| Compound | Space group | System | Functional | E_sol(Lu_Nb) [eV] | Enthalpy of solution of Lu substituting for Nb at the solubility limit [eV] | Volume change per Lu atom substituting for Nb [Å^3] |
|---|---|---|---|---|---|---|
| Nb₂C (niobium subcarbide) | P3̄m1 | dilute Lu dopant | r2SCAN | 0.65 | 0.76 | 5.1 |